DFT results

According to r2SCAN + T-matrix, a substitutional Pt impurity at the Si site in beta-N4Si3 (charge -4, Pt relaxed off the site) (remark: not checked against measurements; the defect's scattering is probably a little low; a charged defect's resonance can depend on the cell's size; this method makes the pure crystal's conductivity far too high) has a lowest phonon resonance frequency (sharp or broad resonance) in the scattering phase shifts of 2.3 THz.

At the PBEsol (partly with r2SCAN force constants) + T-matrix level, Mo at a substitutional site in C (space group Fd-3m) (charge +2, Mo relaxed off the site) (remark: not checked against measurements; from a small supercell, whose images affect the defect strongly) shows a lowest phonon resonance frequency (sharp or broad resonance) in the scattering phase shifts of 7.3 THz.

According to r2SCAN + T-matrix, a substitutional P impurity at the Ga site in corundum-type Ga2O3 (charge +2) (remark: not checked against measurements; the defect's scattering is probably a little low; a charged defect's resonance can depend on the cell's size) has a lowest phonon resonance frequency (sharp or broad resonance) in the scattering phase shifts of 3.5 THz.

At the PBEsol (partly with r2SCAN force constants) + T-matrix level, F on O's site in α-Al2O3 (space group R-3c) (charge +1) (remark: not checked against measurements; the defect's scattering is probably a little low; a charged defect's resonance can depend on the cell's size) shows a lowest phonon resonance frequency (sharp or broad resonance) in the scattering phase shifts of 7.9 THz.

According to PBEsol (partly with r2SCAN force constants) + T-matrix, a substitutional Sc impurity at the C site in 4H-CSi (4H polytype, hexagonal (h) C site, charge +1, Sc relaxed off the site, like an interstitial beside a vacancy) (remark: not checked against measurements; the defect's scattering is probably a little low; a charged defect's resonance can depend on the cell's size; from a small supercell, whose images affect the defect strongly) has a lowest phonon resonance frequency (sharp or broad resonance) in the scattering phase shifts of 5.7 THz.